First-principles data

Within rev-vdW-DF2, SiCl(ads) on Mo(321) (remark: some starts fell apart, so it may be short-lived) is found to have a minimum adsorbate–surface Si–Mo distance of 2.51 Å and a Si–Cl bond length in the adsorbate of 2.12 Å.